Calculated properties

Mn2CoNi12 (C2/m) by r2SCAN → mean distance from Co to its 12 nearest neighbours 2.504 Å, mean distance from Mn to its 12 nearest neighbours 2.513 Å
CoNi4Ag3 (Cmmm) by PBEsol → mean distance from Co to its 12 nearest neighbours 2.592 Å
Ni6Co2Cu3Al (Immm) by PBEsol → mean distance from Co to its 12 nearest neighbours 2.473 Å